compound  symmetry  functional  remark  net magnetization [μB/atom]
monoclinic CaPrSi3  P21/m, No. 11  r2SCAN  4f moments left out  0.0
orthorhombic Tb3Ga8  Immm, No. 71  r2SCAN  4f moments left out  0.0
Ba2CuGeSi2  Imm2  r2SCAN+rVV10  -  0.0
rhombohedral ZnCrF6  R-3, No. 148  r2SCAN+U  -  0.2
monoclinic Cu2MgSiO5  C2/m, No. 12  r2SCAN+U  -  0.0
tetragonal Hg2SeS  I-42d, No. 122  r2SCAN+rVV10  -  0.0
2H-gallium monophosphide  -  HSE06  -  0.0
tetragonal La2Pd4GaGe3  P4mm, No. 99  r2SCAN  -  0.0
rhombohedral Sr3Nb2O8  R-3m, No. 166  r2SCAN  -  0.0
AgMg2InTe4  I-42m  r2SCAN  -  0.0
tetragonal SrTi2As2O  P4/mmm, No. 123  r2SCAN  -  0.0
NiSiO3  C2/c  r2SCAN+U  -  0.0